Computed values

When the recoil ejection of F from the surface of fluorinated monoclinic HfO2(001), with 7.6 bridging F per nm², then modified (O replaced by 2 F: 5.7 per nm²) (kick along the outward normal to the F atom, which has 3 F-Hf bonds to the surface and lies 2.37 Å below the highest atom, 1.06 nm² cell at 0 K) is calculated with r2SCAN, the mean length of its F-Hf bonds to the surface (before the kick) is 2.24 Å, the Bader charge of the kicked F (before the kick) is -0.78 e and the mean Bader charge of the Hf bonded to it (before the kick) is 2.72 e.